Simulation summary

crystal	system	functional	remark	QTAIM charge of the attacked Zn center [e]	net Bader charge on the departing O [e]
amorphous-phase ZnSnO₃	reaction Zn-O + H2 → Zn-H + H-O of one molecule with one Zn-O bond, bond length 2.06 Å (representative site), attacked Zn bonded to 5 O, leaving O bonded to 2 Sn and 2 Zn, angles to the bond 104°, 109° and 110°, prior to molecule arrival	r2SCAN+rVV10	a learned potential made the glass	1.31	-1.28